{"formula": "interstitial H in amorphous In-Ga-Zn oxide (In:Ga:Zn = 3:1:1)", "case": "168-atom sample no. 7", "xc": "HSE06 + transition-state theory with r²SCAN prefactors", "remark": "a learned potential made the glass; the activation energy is too high, to judge by measurements", "log10 of the diffusivity's Arrhenius prefactor in cm²/s (charge +1, 100 to 400 °C)": -1.0}
{"formula": "H interstitial in an amorphous In-Zn mixed oxide (In:Zn = 5:1 by moles of metal)", "case": "174-atom sample no. 5", "xc": "DD-PBE0 + transition-state theory with r²SCAN prefactors", "remark": "a learned potential made the glass; the activation energy is too high, to judge by measurements", "log10 of the diffusivity's Arrhenius prefactor in cm²/s (charge +1, 100 to 400 °C)": -0.3}